DFT results

non-crystalline SiO2, reaction Si-O + H2 → Si-H + H-O of one molecule with one Si-O bond, attack on Si bonded to 4 O, cleaving one typical 1.62 Å bond to O that bridges 2 Si at 139° by r²SCAN+rVV10 (remark: barely checked against measurements; a learned potential made the glass; probably about 0.2 eV too low, to judge by coupled cluster on molecules; the highest of 2 saddles) => barrier height ΔE‡ relative to the infinitely separated molecule and glass 2.72 eV, activation energy relative to the molecule's lowest-energy state next to the bond 2.77 eV
a single W adatom on W(110) with Ti in a quarter of its top layer by transition-state theory on RPBE with r²SCAN+rVV10's prefactor (remark: not checked against measurements; the added element's arrangement is assumed) => hopping rate per path in the easiest direction at 25 °C 1e-14 s⁻¹, hopping rate per path in the easiest direction at 100 °C 2e-09 s⁻¹, hopping rate per path in the easiest direction at 250 °C 0.0022 s⁻¹, hopping rate per path in the easiest direction at 400 °C 5.0 s⁻¹
amorphous Si3N4 with 4.3×10¹⁴ cm⁻² NH2 and 4.3×10¹⁴ cm⁻² NH, reaction [C5H7O2]* + MoCl5 → Cl* + [C5H7O2]MoCl4 at a full inhibitor layer of acetylacetone (enol) (bound by Hacac + NH2* → C5H7O2* + NH3; 3.4 per nm²), less one molecule per cell,, surface cell area 1.16 nm², p = 10 Pa by transition-state theory on r²SCAN+rVV10 (remark: not checked against measurements; its edge-sharing tetrahedra may be unusually reactive; one patch of a glass that a learned potential made; the slab has a lower form; with estimated vibrations) => log10 of the net rate per site in s⁻¹ at 250 °C, ignoring competing reactions -19.9, log10 of the net rate per site in s⁻¹ at 400 °C, ignoring competing reactions -15.9, log10 of the net rate per site in s⁻¹ at 550 °C, ignoring competing reactions -13.3
CH3CCHC(CH)O* + O* → CH3CCHC(C)O* + OH* on Mo(321) by harmonic transition-state theory on optB88-vdW//rev-vdW-DF2 (remark: the same calculation in rev-vdW-DF2 missed its lab check on barriers) => log10 k_fwd (s⁻¹ per site, unit coverages) at 200 °C 1.2, log10 k_fwd (s⁻¹ per site, unit coverages) at 300 °C 3.3, log10 k_fwd (s⁻¹ per site, unit coverages) at 400 °C 4.7, common logarithm of the rate constant of the back reaction in s⁻¹ per site, at 300 °C and unit coverages 4.0
2-atom W cluster on the TiN(111) surface terminated with a monolayer of O substituting for the next N layer, most stable of the structures adsorbed flat by r²SCAN+rVV10 (remark: an idealized termination) => minimum intra-cluster W-W bond length 2.26 Å, nearest-neighbour distance to surface O 1.96 Å, net Bader charge of the cluster 1.69 e, sum of the Hirshfeld spin moments of the cluster atoms 1.8 μ_B, adhesion energy of the cluster to the support, without cluster relaxation energy (positive = attractive) 4.53 eV
near-interface oxygen vacancy in a-Al2O3/a-InGaZnO4, 2.5 Å deep in the a-InGaZnO4 layer measured from interface 2, bonded to 1 Ga, 2 In and 1 Zn by HSE06 hybrid DFT (remark: one site in one model) => net spin moment of the cell at charge +2 0.00 μ_B, shortest interatomic distance across the vacant site, Zn-In, for charge state q = +2 3.03 Å
clean Si(001)-2×1, band of the Si-C stretch of CH3 bonded to Si (mixed with the wag of SiH2 bonded to C and Ge; one mode per cell) at the reacting site after the step SiH3CH3(g) → SiH2CH3* + H* (at the two atoms of one dimer (bare Si and bare Ge)), 2.4 nm² cell by DFT (PBEsol) (remark: the product may have lower forms) => mean internuclear distance r of the bonds taking part in the stretch 1.872 Å
stepped Cu(100) surface with a single Pt adatom at a close-packed step by transition-state theory on r²SCAN+rVV10 (remark: this method missed its lab check on barriers) => terrace hopping rate per path at 25 °C 1.3e-05 s⁻¹, terrace hopping rate per path at 100 °C 0.038 s⁻¹, terrace hopping rate per path at 250 °C 350 s⁻¹, terrace hopping rate per path at 400 °C 55000 s⁻¹
diamond (C), fluorine at a substitutional site, charge -1, spin 1, about C3v symmetry, nucleus: C with 4 C at 1.48 to 1.56 Å, 1.48 Å from the atom with the most spin, mean of 6 alike by HSE06 hybrid DFT => isotropic ¹³C hyperfine coupling constant -10.7 MHz, ¹³C anisotropic hyperfine parameter b (A∥ = a + 2b) 0.63 MHz, site spin magnetisation (Voronoi-cell integration) -0.005 electrons, atomic s spin population ρs (PAW sphere) -0.003 electrons, PAW-sphere p spin population of the atom -0.013 electrons
gaseous Hf(OSiH2OSiH2OSiH2OSiH2(cyclo[CHCHCHCHCH]))Cl3 by ωB97X-D3(BJ) => permanent dipole moment 4.73 D
amorphous In-Ga-Zn oxide (In:Ga:Zn = 1:2:1), O atom (bonded to 1 In, 2 Ga and 1 Zn; 3.15 Å from the defect) at an O vacancy holding two H (charge +2; as one H on metal and a hydroxyl; the missing O was bonded to 1 Ga and 3 Zn; nearest metals Zn at 1.8 Å, Zn at 1.9 Å, Zn at 2.1 Å, Ga at 2.4 Å and In at 3.4 Å) by HSE06 on r²SCAN geometries (remark: such values missed their lab check; a learned potential made the glass) => ¹⁷O quadrupole coupling C_Q (eQV_zz/h) 1.37 MHz
the aqueous cleavage of the Si-Si bond of SiH(OH)-SiH2 in the ring SiH(OH)(SiH2)4 (a cluster model of amorphous silicon) by F⁻, 3 further explicit waters, etchant at 1 mol/L, associative path by ωB97M-V/C-PCM//B3LYP-D4 (remark: this method missed its lab check) => ΔG(separated reactants → product complex) at 25 °C -70.8 kJ mol⁻¹
amorphous InGaZnO4 of low density (5.53 g/cm³), In atom (bonded to 5 O; 3.93 Å from the defect) at an O vacancy holding one H (charge -1; as H on metal; the missing O was bonded to 3 In and 1 Ga; nearest metals Zn at 1.4 Å, In at 1.8 Å, In at 2.3 Å, Ga at 3.0 Å and Ga at 3.5 Å) by HSE06 on r²SCAN geometries (remark: such values missed their lab check, which had only other elements; a learned potential made the glass; metals trap two of the electrons, and in HSE06 such forms are almost never as stable as charge +1; includes a lasting rearrangement of the glass) => ¹¹⁵In quadrupolar coupling constant C_Q 148 MHz
Hf (P6_3/mmc, no. 194), Ta substituting for Hf at the I2 intrinsic stacking fault on (0001) by PBEsol on r²SCAN geometries (remark: not checked against measurements) => E_seg at the site nearest the fault plane, negative for binding -0.162 eV
bare Ru(0001), surface Ru atom (bonded to 9 Ru, and to N of the adsorbate; level with the adsorbate-free surface's top heavy atom) beside intact adsorbed pyridine, coverage 0.99 per nm² by r²SCAN ΔSCF on r²SCAN+rVV10 geometries (remark: its lab check passed, but had no case like this) => BE(Ru 3d5/2) relative to the Fermi edge with single-line experimental calibration 279.84 eV, XPS chemical shift of Ru 3d5/2 from the substrate component -0.15 eV, Ru 3d5/2 CLS in the initial-state approximation, relative to the substrate peak -0.10 eV, ΔBE_final(Ru 3d5/2) vs. substrate peak -0.05 eV
gaseous SO(OH)2, name: sulfurous acid by r²SCAN-D4//ωB97X-D3(BJ) => adiabatic ionization energy 9.99 eV